DFT (r2SCAN) predicts that interstitial Ta in monoclinic HfO2 (P21/c) (in its lowest form at each charge) (remark: not checked against measurements) has a lowest principal value of the elastic dipole (positive if it expands the crystal) (charge +1, Fermi level at the valence band top) of 9.1 eV, a middle principal value of the elastic dipole (positive if it expands the crystal) (charge +1, Fermi level at the valence band top) of 20.8 eV and a highest principal value of the elastic dipole (positive if it expands the crystal) (charge +1, Fermi level at the valence band top) of 23.6 eV. DD-r2SCAN gives a Cl–Y defect pair (Cl_{O}–Y_{Al}) in alpha-Al2O3 (lowest formation energy configuration for each q) (remark: not checked against measurements) a lowest principal value of the elastic dipole (positive if it expands the crystal) (charge +1, Fermi level at the valence band top) of 28.7 eV, a middle principal value of the elastic dipole (positive if it expands the crystal) (charge +1, Fermi level at the valence band top) of 42.4 eV and a highest principal value of the elastic dipole (positive if it expands the crystal) (charge +1, Fermi level at the valence band top) of 47.4 eV. hybrid DFT (HSE06) gives a Ni–vacancy defect pair (Ni_{Ca}–V_{Ca}) in CaF2 (Fm-3m) (most stable configuration on the diffusion path) (remark: a rival form or path lies close; the supercell may bias an open shell's anisotropy; not checked against measurements) a lowest principal value of the elastic dipole (positive if it expands the crystal) (charge -2, Fermi level at the valence band top) of 1.9 eV, a middle principal value of the elastic dipole (positive if it expands the crystal) (charge -2, Fermi level at the valence band top) of 5.9 eV and a highest principal value of the elastic dipole (positive if it expands the crystal) (charge -2, Fermi level at the valence band top) of 10.7 eV. DD-r2SCAN predicts that Ti on Si's site next to a vacancy of Si in 4H-SiC (P63mc) (in its lowest form at each charge) (remark: not checked against measurements) has a lowest principal value of the elastic dipole (positive if it expands the crystal) (charge -3, Fermi level at the valence band top) of 8.9 eV, a middle principal value of the elastic dipole (positive if it expands the crystal) (charge -3, Fermi level at the valence band top) of 13.9 eV and a highest principal value of the elastic dipole (positive if it expands the crystal) (charge -3, Fermi level at the valence band top) of 15.5 eV. DD-r2SCAN predicts that an Al–S defect pair (Al_{Si}–S_{O}) in low quartz (SiO2) (lowest formation energy configuration for each q) (remark: not checked against measurements) has a lowest principal value of the elastic dipole (positive if it expands the crystal) (charge +1, Fermi level at the valence band top) of -10.3 eV, a middle principal value of the elastic dipole (positive if it expands the crystal) (charge +1, Fermi level at the valence band top) of 0.2 eV and a highest principal value of the elastic dipole (positive if it expands the crystal) (charge +1, Fermi level at the valence band top) of 11.3 eV. DD-r2SCAN predicts that a B–Cd defect pair (B_{Ga}–Cd_{Ga}) in hexagonal GaN (lowest formation energy configuration for each q) (remark: not checked against measurements) has a lowest principal value of the elastic dipole (positive if it expands the crystal) (charge 0) of -7.8 eV, a middle principal value of the elastic dipole (positive if it expands the crystal) (charge 0) of -4.9 eV and a highest principal value of the elastic dipole (positive if it expands the crystal) (charge 0) of -3.1 eV. hybrid DFT (HSE06) predicts that a Be–S defect pair (Be_{Ga}–S_{O}) in beta-Ga2O3 (C2/m) (lowest formation energy configuration for each q) (remark: not checked against measurements) has a lowest principal value of the elastic dipole (positive if it expands the crystal) (charge -1, Fermi level at the valence band top) of 0.1 eV, a middle principal value of the elastic dipole (positive if it expands the crystal) (charge -1, Fermi level at the valence band top) of 0.2 eV and a highest principal value of the elastic dipole (positive if it expands the crystal) (charge -1, Fermi level at the valence band top) of 10.6 eV. HSEsol predicts that an Al–Al defect pair (Al_{Sn}–Al_{Sn}) in rutile SnO2 (P42/mnm) (lowest formation energy configuration for each q) (remark: the supercell may bias an open shell's anisotropy; not checked against measurements) has a lowest principal value of the elastic dipole (positive if it expands the crystal) (charge -1, Fermi level at the valence band top) of -27.1 eV, a middle principal value of the elastic dipole (positive if it expands the crystal) (charge -1, Fermi level at the valence band top) of -22.0 eV and a highest principal value of the elastic dipole (positive if it expands the crystal) (charge -1, Fermi level at the valence band top) of -12.6 eV. DFT (r2SCAN) gives an Au interstitial defect in B1 MgO (most stable configuration on the diffusion path) (remark: not checked against measurements) a lowest principal value of the elastic dipole (positive if it expands the crystal) (charge +1, Fermi level at the valence band top) of 26.2 eV, a middle principal value of the elastic dipole (positive if it expands the crystal) (charge +1, Fermi level at the valence band top) of 38.7 eV and a highest principal value of the elastic dipole (positive if it expands the crystal) (charge +1, Fermi level at the valence band top) of 45.1 eV. DD-r2SCAN predicts that Li on Be's site next to interstitial H in wurtzite BeO (P63mc) (in its lowest form at each charge) (remark: not checked against measurements) has a lowest principal value of the elastic dipole (positive if it expands the crystal) (charge +1, Fermi level at the valence band top) of 6.9 eV, a middle principal value of the elastic dipole (positive if it expands the crystal) (charge +1, Fermi level at the valence band top) of 8.2 eV and a highest principal value of the elastic dipole (positive if it expands the crystal) (charge +1, Fermi level at the valence band top) of 16.4 eV. DFT (r2SCAN) gives a Zn interstitial defect in hexagonal GeO2 (most stable configuration on the diffusion path) (remark: a rival form or path lies close; not checked against measurements) a lowest principal value of the elastic dipole (positive if it expands the crystal) (charge +2, Fermi level at the valence band top) of 0.4 eV, a middle principal value of the elastic dipole (positive if it expands the crystal) (charge +2, Fermi level at the valence band top) of 2.8 eV and a highest principal value of the elastic dipole (positive if it expands the crystal) (charge +2, Fermi level at the valence band top) of 3.1 eV. DD-r2SCAN gives an Al–N defect pair (Al_{Si}–N_{O}) in hafnon (HfSiO4) (lowest formation energy configuration for each q) (remark: the supercell may bias an open shell's anisotropy; not checked against measurements) a lowest principal value of the elastic dipole (positive if it expands the crystal) (charge +3, Fermi level at the valence band top) of 1.1 eV, a middle principal value of the elastic dipole (positive if it expands the crystal) (charge +3, Fermi level at the valence band top) of 11.2 eV and a highest principal value of the elastic dipole (positive if it expands the crystal) (charge +3, Fermi level at the valence band top) of 22.1 eV. DD-r2SCAN predicts that C on Si's site next to Ge on Si's site in β-Si3N4 (P63/m) (in its lowest form at each charge) (remark: not checked against measurements) has a lowest principal value of the elastic dipole (positive if it expands the crystal) (charge -2, Fermi level at the valence band top) of -1.7 eV, a middle principal value of the elastic dipole (positive if it expands the crystal) (charge -2, Fermi level at the valence band top) of -0.5 eV and a highest principal value of the elastic dipole (positive if it expands the crystal) (charge -2, Fermi level at the valence band top) of 14.9 eV. hybrid DFT (HSE06) predicts that Au on Si's site next to Sb on Si's site in diamond cubic Si (Fd-3m) (in its lowest form at each charge) has a lowest principal value of the elastic dipole (positive if it expands the crystal) (charge -1, Fermi level at the valence band top) of 4.0 eV, a middle principal value of the elastic dipole (positive if it expands the crystal) (charge -1, Fermi level at the valence band top) of 10.9 eV and a highest principal value of the elastic dipole (positive if it expands the crystal) (charge -1, Fermi level at the valence band top) of 12.5 eV. DFT (r2SCAN) predicts that an Ag–vacancy defect pair (Ag_{Zn}–V_{Zn}) in wurtzite ZnO (lowest formation energy configuration for each q) (remark: not checked against measurements) has a lowest principal value of the elastic dipole (positive if it expands the crystal) (charge -1, Fermi level at the valence band top) of -5.4 eV, a middle principal value of the elastic dipole (positive if it expands the crystal) (charge -1, Fermi level at the valence band top) of 2.4 eV and a highest principal value of the elastic dipole (positive if it expands the crystal) (charge -1, Fermi level at the valence band top) of 4.3 eV. DD-r2SCAN gives a Ca–Ca defect pair (Ca_{Al}–Ca_{Al}) in 2H-AlN (lowest formation energy configuration for each q) (remark: not checked against measurements) a lowest principal value of the elastic dipole (positive if it expands the crystal) (charge 0) of 25.1 eV, a middle principal value of the elastic dipole (positive if it expands the crystal) (charge 0) of 36.9 eV and a highest principal value of the elastic dipole (positive if it expands the crystal) (charge 0) of 38.5 eV.